Calculated properties

formula & case & theory & remark & cation ⟨q_Bader⟩ in cation layer 1 [e] & cation ⟨q_Bader⟩ in cation layer 2 [e] & cation ⟨q_Bader⟩ in cation layer 3 [e] & cation ⟨q_Bader⟩ in cation layer 4 [e] & cation ⟨q_Bader⟩ in cation layer 5 [e] & cation ⟨q_Bader⟩ in cation layer 6 [e] \\
\hline
zero-bias MIM junction of FE Hf0.5Zr0.5O2(001) (Pca2_1) with Mo(110) on both sides & 8 cation planes thick, ordered alloy, bcc Mo strained to fit the film, abrupt single-domain model, polarization counted from cubic fluorite, with Mo in place of all the outermost cations and 1 O added for each outermost cation at its top interface, polarized toward the top interface, planes counted from the interface that the polarization points away from & r2SCAN+rVV10 & not checked against measurements & 2.46 & 2.67 & 2.67 & 2.67 & 2.67 & 2.67 \\
a shorted capacitor of polar (Pca21) ZrO2 (111) between Ru(0001) electrodes & 6 cation planes thick, hcp Ru strained to fit the film, abrupt single-domain model, polarization counted from cubic fluorite, with 1/2 O removed for each outermost cation at its top interface, polarized toward the top interface, planes counted from the interface that the polarization points away from & r2SCAN+rVV10 & not checked against measurements & 2.57 & 2.68 & 2.68 & 2.68 & 2.68 & 2.30 \\
short-circuited CoSi2(111)/Al0.67Sc0.33N(0001)/CoSi2(111) capacitor with a wurtzite film and Si-terminated electrodes & 8 cation planes thick, ordered alloy with zigzag chains of the rarer cation, fluorite-type CoSi2 strained to fit the film, abrupt single-domain model, polarized from bottom to top, with one N vacancy in the outermost layer at the top interface, one per 83 Å², neutral cell, planes counted from the interface that the polarization points away from & r2SCAN+rVV10 & not checked against measurements; an electrode reconstructed & 2.21 & 2.23 & 2.23 & 2.23 & 2.23 & 2.23 \\
short-circuited Al(111)/wurtzite Al0.67Sc0.33N(0001)/Al(111) capacitor & 8 cation planes thick, ordered alloy with zigzag chains of the rarer cation, fcc Al strained to fit the film, abrupt single-domain model, polarized from bottom to top, with one N moved from the film's outermost layer into the electrode at the bottom interface, one per 55 Å², neutral cell, planes counted from the interface that the polarization points away from & r2SCAN+rVV10 & not checked against measurements; an electrode reconstructed & 1.99 & 2.23 & 2.22 & 2.23 & 2.23 & 2.23 \\
wurtzite-phase Zn0.67Mg0.33O (0001) layer between two grounded Ti (0001) contacts & film 8 cation planes thick, ordered alloy, zigzag chains of the rarer cation, hcp Ti coherently strained to the film, one domain, plane 1 next to the interface the polarization points away from & r2SCAN+rVV10 & not checked against measurements; an electrode reconstructed; an interface reacted & 0.25 & 1.40 & 1.41 & 1.41 & 1.41 & 1.40 \\
short-circuited TiN(111)/Al0.67Sc0.33N(0001)/TiN(111) capacitor with a wurtzite film and Ti-terminated electrodes & 8 cation planes thick, ordered alloy with zigzag chains of the rarer cation, rock-salt TiN strained to fit the film, abrupt single-domain model, with Mo in place of the metal of the electrode's first plane at its top interface, polarized toward the top interface, planes counted from the interface that the polarization points away from & r2SCAN+rVV10 & not checked against measurements; the electrode is strained by up to 5.6% & 2.14 & 2.23 & 2.23 & 2.22 & 2.22 & 2.23 \\
zero-bias MIM junction of FE Hf0.5Zr0.5O2(111) (Pca2_1) with Ru(0001) on both sides & 6 cation planes thick, ordered alloy, hcp Ru strained to fit the film, abrupt single-domain model, polarization counted from cubic fluorite, with Sn in place of all the outermost cations at its top interface, polarized toward the top interface, planes counted from the interface that the polarization points away from & r2SCAN+rVV10 & not checked against measurements & 2.57 & 2.67 & 2.67 & 2.67 & 2.67 & 2.01 \\
zero-bias MIM junction of FE ZrO2(001) (Pca2_1) with Pt(110) on both sides & 8 cation planes thick, fcc Pt strained to fit the film, abrupt single-domain model, polarization counted from cubic fluorite, polarized from bottom to top, with one O moved from the film's outermost layer into the electrode at the top interface, one per 80 Å², neutral cell, planes counted from the interface that the polarization points away from & r2SCAN+rVV10 & not checked against measurements; the electrode is strained by up to 5.3%; an electrode reconstructed; the defect may be spread over several sites & 2.62 & 2.68 & 2.68 & 2.68 & 2.68 & 2.68 \\